hexagonal gallium mononitride, chromium dopant on a gallium site (CrGa), charge q = 0, 2S = 3
functional: PBEsol
remark: from a small supercell, whose images affect the defect strongly; the force constants are rough; sensitive to a small gap between the defect's levels
on-site force constant of Cr along the softest direction: 14.7 eV/Å²
intermediate principal value of the onsite force-constant tensor Φii of the chromium atom: 15.0 eV/Å²
maximum principal value of the onsite force-constant tensor Φii of the chromium atom: 19.3 eV/Å²